{"formula": "wurtzite AlN", "case": "Ge_Al–Vac_Al complex, charge 0, spin 1, about C1 symmetry, nucleus: Al with 4 N at 1.87 to 1.91 Å, 4.6 Å from the atom with the most spin", "xc": "PBEsol on HSE06 geometries", "aluminum-27 nuclear quadrupole coupling eQV_zz/h [MHz]": 4.80, "local spin population from Voronoi analysis [electrons]": 0.002}
{"formula": "α-Al2O3", "case": "Cl_O–F_O complex, charge -1, spin 1/2, about C1 symmetry, nucleus: Al with 5 O at 1.83 to 2.14 Å, 2.48 Å from the atom with the most spin", "xc": "DD-PBE0 on HSE06 geometries", "remark": "this charge is never the stable one", "aluminum-27 nuclear quadrupole coupling eQV_zz/h [MHz]": -13.4, "local spin population from Voronoi analysis [electrons]": 0.155}